At the HISS level, Sb substituting for Si in orthorhombic Ba2SiO4 in Pnma (1 in 4) shows a theoretical gap between filled and empty levels of 2.333 eV, a net spin moment of the cell of 1 μB and a largest spin moment on one atom of 0.244 μB.
At the DFT (LDA) level, a neutral Te vacancy defect (site 4 of 6) in a sheet of BiIn3Te6 (periodic cell with 40 atoms) shows a theoretical gap between filled and empty levels of 0.048 eV.
At the AM05 level, P on the O site (site 4 of 4) in SnAl4O7 in Pmn2_1, no. 31 (site fraction 1/28) shows a theoretical gap between filled and empty levels of 0.753 eV.
According to DFT-HSE06, a neutral In vacancy defect (next to 4 P) in In2NP in Pmm2, no. 25 (periodic cell with 24 atoms) has a theoretical gap between filled and empty levels of 0.000 eV.
According to HISS, Si on the P site in CaSnP2O8 in C2/m, no. 12 (site fraction 1/6) has a theoretical gap between filled and empty levels of 3.454 eV, a net spin moment of the cell of 1 μB and a largest spin moment on one atom of 0.748 μB.
At the DFT-HSE06 level, a neutral Fe-on-Zn antisite in ZnFePO5 in P-1 (32-atom cell) shows a theoretical gap between filled and empty levels of 1.693 eV, a net spin moment of the cell of 4 μB and a largest spin moment on one atom of 4.100 μB.
At the HSEsol level, P on the As site in CuCo2As2O8 in P-1, no. 2 (site fraction 1/8) shows a theoretical gap between filled and empty levels of 2.622 eV, a net spin moment of the cell of 28 μB and a largest spin moment on one atom of 2.670 μB.
At the r2SCAN+D3(BJ) level, vanadium on the Hf site (site 2 of 3) in Hf3ZrS5Se3 in P3m1, no. 156 (site fraction 1/9) (remark: doubtful: the moment doesn't fit the electron count, so bands are partly filled on this k-mesh) shows a theoretical gap between filled and empty levels of 0.000 eV and a theoretical widest gap near the Fermi level of 0.220 eV.